| compound | symmetry | case | functional | result |
|---|---|---|---|---|
| As2TlO4F | C2/m | - | HSE06 | calculated direct gap Eg,dir 2.375 eV |
| TiNi3Al2 | P4/mmm | - | PET-OMat-S (machine-learned potential) | Voigt–Reuss–Hill shear modulus 42.26 GPa; E_VRH 116.2 GPa; single-crystal elastic constant C11 164.6 GPa; single-crystal elastic constant C12 152.3 GPa; single-crystal elastic constant C13 140.8 GPa; single-crystal elastic constant C33 200.4 GPa |
| CIN | R3m | at 1 GPa | HSE12 | calculated direct gap Eg,dir 6.122 eV |
| ordered HgSe0.125Te0.875 | P-4m2 | - | PET-OMat-S (machine-learned potential) | formation energy per atom -0.2 eV/atom |